{"compound": "clean Si-Co-Si trilayer-terminated CoSi2(111)", "system": "surface Co atom (bonded to 7 Si, and to Mg of the adsorbate; 0.6 Å below the adsorbate-free surface's top heavy atom) beside intact adsorbed MgCp2, surface concentration Γ = 0.91 nm⁻²", "method": "RPBE ΔSCF on r²SCAN+rVV10 geometries", "remark": "its lab check passed, but had no case like this; partly dissociated, with a bond stretched by over 18%", "core-level Co 2p3/2 binding-energy shift (relative to the substrate's own line) [eV]": -0.03}